Simulation summary

## cubic elemental silver (space group Fm-3m, No. 225)
WC results
average vF: 13.82 10⁵ m/s